Calculated properties

When an O atom (bonded to 2 In and 3 Zn; to 2 In and 2 Zn without the defect; 2.67 Å from the defect) at an O vacancy (charge 0; the missing O was bonded to 2 In and 2 Zn; nearest metals Zn at 1.7 Å, In at 1.8 Å, In at 2.1 Å, Zn at 2.3 Å and Zn at 3.0 Å) in a-InZnO (In:Zn = 1:1) is calculated with HSE06 on r2SCAN geometries (remark: such values missed their lab check; a learned potential made the glass), the C_Q(¹⁷O) is -1.57 MHz.

When the first intermediate of F⁻ attack on the Si-Ge bond of the SiGe cluster model SiH2(GeH3)-GeH3 in aqueous solution (4 further explicit waters, etchant at 1 mol/L, associative path; at this point: adduct) is calculated with ωB97M-V/SMD//B3LYP-D4, the Wiberg bond index (WBI) for the Si-Ge bond to the departing group is 0.95, the q_IAO(central Si) is 0.63 e, the IAO charge q(Ge) of the leaving atom is 0.16 e and the Wiberg bond index of the newly formed Si–F bond is 0.33.